First-principles data

We ran PBEsol on a (100) slab of NiZnAl₄ [I422, No. 97] (12.1 Å slab) and found that its work function is 4.29 eV.

We ran r²SCAN+SOC on a (100) slab of BaSi [Cmcm, No. 63] (12.3 Å slab) and found that its work function is 3.06 eV.

We ran PBE on a (112̄0) slab of hexagonal MoP (8.0 Å slab) and found that its work function is 4.67 eV.

When a (111) slab of L12 Pd₃Fe (11.0 Å slab) is calculated with PBEsol, the work function is 5.13 eV.

When the (101) surface of CoIrSi4 [P4/mmm] (12.8 Å film) is calculated with vdW-DF, the work function is 5.01 eV.

When a (101̄0) slab of Hf₃As₂S₃ [P6̄2m, No. 189] (18.6 Å slab) is calculated with PBE, the work function is 4.40 eV.

We ran PBE on the (11-20) surface of millerite (NiS) [R3m] (4.7 Å film) and found that its work function is 5.01 eV.

We ran PBEsol on a (001) slab of FeSi-type PtAl (9.7 Å slab) and found that its work function is 4.60 eV.

We ran r²SCAN+D3(BJ) on a (010) slab of Nb₂As₃P [Cm, No. 8] (5.0 Å slab) and found that its work function is 4.40 eV.

We ran PBE on the (100) surface of D022 TiAl3 [I4/mmm] (5.7 Å film) and found that its work function is 4.37 eV.

When a (101̄0) slab of MgAl [R3̄m, No. 166] (6.1 Å slab) is calculated with PBEsol, the work function is 3.91 eV.

When a neutral In vacancy in a sheet of BiInSe3 (20-atom cell) is calculated with HSE06 (remark: doubtful), the work function is 6.34 eV.